fourth intermediate in the aqueous cleavage of the Ti-O bond of TiF3-OSi(OH)3 (a cluster model of a silicate of Ti) by H2O2 (keeping its O-O bond), 3 further explicit waters, etchant at 1 mol/L, a path on which the metal first binds the new group; at this point: with the bond whole and a new group other than water on the metal by ωB97M-V/SMD//B3LYP-D4 => Wiberg bond index of the Ti–O bond to the leaving group 0.16, partial charge on the central Ti from IAO population analysis 1.52 e, IAO charge on the leaving O -0.86 e